Simulation summary

An O atom (bonded to 2 Ga and 2 Zn; 2.98 Å from the defect) at an O vacancy holding one H (charge -1; as H on metal; the missing O was bonded to 2 Ga and 1 Zn; nearest metals Ga at 1.3 Å, Ga at 2.0 Å, Zn at 2.1 Å, Ga at 3.1 Å and Ga at 3.3 Å) in amorphous gallium zinc oxide with an atomic Ga:Zn ratio of 2:1 was studied in r2SCAN (remark: not checked against measurements; a learned potential made the glass; metals trap two of the electrons, and in HSE06 such forms are almost never as stable as charge +1; without the cell's charged background, about 0.2 eV higher per unit of positive charge; with the core hole its sign may differ), where its O 1s BE shift (initial state only) vs. mean O BE of the defect-free film equals 0.55 eV and its initial-state O 1s core-level shift (CLS) from the same atom's binding energy in the pristine structure equals -0.08 eV.